Crystal  Space group  System  Theory  Remark  Result
the product complex of the gas-phase protolysis RhCp(CO)2 + CH3CH2OH → Rh(CH3CH2O)(CO)2 + CpH  -  singlet  ωB97X-D3(BJ)  -  interatomic distance R(Rh-C) for the bond cleaved during the reaction 2.33 Å; MBO of the Rh–C bond that breaks in the reaction 0.71; interatomic distance R(H-O) for the bond cleaved during the reaction 4.63 Å; MBO of the H–O bond that breaks in the reaction 0.00; r(Rh–O) for the bond made in the reaction 1.96 Å; Rh-O MBO (bond formed on reaction) 0.60
Rh  Fm-3m, no. 225  cleavage along a (111) plane doped with V at Rh sites, Γ_V = 4.0 nm⁻² (1 per 4 primitive 2D cells), cell charge q = 0, cut between atomic planes spaced by 2.19 Å, post-cleavage state with V on the geometry-optimized surface  r2SCAN  r2SCAN probably overstates the clean faces' magnetism  V Bader charge 1.17 e; minimum V-Rh distance 2.565 Å; V height above the topmost host atom -0.10 Å; magnetic moment on the V atom 1.34 μB
clean Al(111)  -  C atom (bonded to H and 2 O, and to Al of the surface) of intact adsorbed HCOOH, surface coverage 0.91 nm⁻²  r2SCAN+rVV10  -  internuclear distance of the carbon-hydrogen bond 1.10 Å; min. C-O bond distance 1.36 Å; d_max(C–O) 1.56 Å; C–Al(surf) bond length 2.09 Å; height z (z = 0 at the top heavy atom of the adsorbate-free surface) 1.9 Å
polar Pca2₁ ZrO2 with anion-site N at 3.12% and charge-compensating O vacancies at 1.56% of the O sites  -  (111) film, -2% biaxial, Zr32O61N2 cell, coherent reversal (tetragonal pathway)  r2SCAN  not checked against measurements  ferroelectric switching energy barrier 28.5 meV per formula unit; energy difference between the reversed and initial states at fixed dopant positions 16.9 meV per formula unit; Ps along c (ΔP/2) 50.0 μC/cm2